compound, space group, method, result
MnGaF5, C2/c, r2SCAN+U, Bader partial charge averaged over Mn sites 1.70 e; Bader partial charge averaged over Ga sites 2.22 e; Bader partial charge averaged over F sites -0.78 e
LiSrLuS3, C2/m, r2SCAN, shortest Li–S bond length 2.49 angstrom; shortest Lu–S bond length 2.67 angstrom; shortest Sr–S bond length 2.93 angstrom
triclinic CsCuMnBr₆, "P1, triclinic", r2SCAN+U+rVV10, effective mass of holes at an angle of 7° to [101] 3.3 m₀; effective mass of holes at an angle of 5° to [10−1] 4.5 m₀; mh* normal to the ac plane 32 m₀
monoclinic Na₃LiCuTeO₆, "C2, monoclinic", r2SCAN+U, magnetic moment on the copper atom 0.71 μ_B